Simulation summary

As2P2TlY3Zn (space group #35) was studied in DFT (PBE), where its excess enthalpy over a mechanical mixture of P-43m Y3TlZnP4 and P-43m Y3TlZnAs4 equals -0.496 meV/atom.